First-principles data

According to DFT-HSE06, a (10-11) slab of rhombohedral iron aluminum germanide Fe3AlGe in R-3m, No. 166 (4.2 Å film) has a magnetic moment of 1.59 μB/atom.
According to DFT-HSE06, a (10-10) slab of trigonal Co-Ni-Cu compound CoNi2Cu2 in P-3m1, No. 164 (8.6 Å film) (remark: doubtful: the cells may be in different spin or electronic states, so their differences needn't come from the stated change) has a magnetic moment of 0.73 μB/atom.
At the DFT-r2SCAN level, a (100) slab of tetragonal NpOSe in P4/nmm, No. 129 (9.5 Å film) shows a magnetic moment of 1.00 μB/atom.
At the DFT (LDA) level, the (10-10) surface of UPtAl in P-62m (11.9 Å film) shows a magnetic moment of 0.70 μB/atom.
According to DFT-PBEsol, a (110) slab of tetragonal Rh-Ni-Al compound Rh5NiAl4 in P4/mmm, No. 123 (4.2 Å film) has a magnetic moment of 0.07 μB/atom.
According to WC, a (100) slab of tetragonal Co-Pd-Ni compound Co3PdNi3 in I4mm, No. 107 (6.3 Å film) has a magnetic moment of 1.13 μB/atom.
According to DFT (LDA), cubic Co-Fe compound CoFe in Pm-3m, No. 221 has a magnetic moment of 2.14 μB/atom. Measurements on it find a saturation moment per atom of 2.4 μB (nearly complete atomic order).
At the DFT-r2SCAN level, a (100) slab of tetragonal Rh-Co compound RhCo2 in P4/nmm, No. 129 (5.2 Å film) shows a magnetic moment of 1.60 μB/atom.
According to DFT-PBEsol, orthorhombic VCo2SiGe in Cmcm, No. 63 has a magnetic moment of 0.08 μB/atom.
At the WC level, a (100) slab of tetragonal calcium cobalt manganese germanide CaCoMnGe2 in I-4m2, No. 119 (7.9 Å film) shows a magnetic moment of 0.61 μB/atom.
At the DFT-HSE06 level, a (110) slab of cubic rubidium sodium ruthenium fluoride Rb2NaRuF6 in Fm-3m, No. 225 (6.0 Å film) shows a magnetic moment of 0.10 μB/atom.
According to DFT-HSE06, monoclinic Co-Pt-Ni compound Co5PtNi2 in Cm, No. 8 has a magnetic moment of 1.49 μB/atom.